compound	symmetry	case	method	remark	result
B1 YP	-	-	PBE	-	density of states within about 0.2 eV of the Fermi energy 0.107 states/eV per atom; direction-averaged ωp 2.227 eV; (ρλ)_avg over directions 65.44 10⁻¹⁶ Ω m²
Mo2ReS3Se3	-	two-dimensional structure, strained +2% along both in-plane axes	MS2	-	density of states within about 0.2 eV of the Fermi energy 0.365 states/eV per atom
V3MoO6	R3, no. 146	-1.2% [0001] uniaxial strain	PBE	doubtful	density of states within about 0.2 eV of the Fermi energy 0.404 states/eV per atom; spin polarization near the Fermi level 73.68 %; maximum spin magnetic moment on a single atom 1.300 Bohr magnetons; total energy per atom referenced to zero strain 0.976 meV/atom; uniaxial stress (tension positive) -2.270 GPa
Ni2AuSn	F-43m, no. 216	-	revPBE	-	density of states within about 0.2 eV of the Fermi energy 0.655 states/eV per atom; mean Fermi speed 5.575 10⁵ m/s